Calculated properties

Ge-doped GaP (F-43m, 3.9×10²⁰ cm⁻³, 1.56% of Ga sites substituted) (periodically repeated neutral dopants, lattice constants fixed at the undoped r2SCAN values, no SOC) was studied in TASK on r2SCAN geometries (remark: not checked against measurements; its carriers are neither clearly free nor bound), where its energy shift of the top of the valence band on doping, with the cores of the host atoms lined up equals -0.015 eV, its spectral weight retained by the valence band edge equals 100 %, its projection of the VBM state onto Ge equals 0.2 % and its spin splitting at the top of the valence band (E_minority − E_majority) equals 0.001 eV.